DFT results

the gas-phase dissociative ionization e⁻ + GeH3(NCO) → GeH3 + NCO⁺ + 2 e⁻ by CCSD(T)//ωB97X-D3(BJ) (remark: not checked against measurements) -> 0 K thermochemical limit for the reaction 15.88 eV
gas-phase dissociative ionization e⁻ + SiH2(OEt)2 → SiH(OEt)2⁺ + H + 2 e⁻ by r2SCAN-D4//ωB97X-D3(BJ) (remark: not checked against measurements) -> 0 K thermochemical limit for the reaction 10.11 eV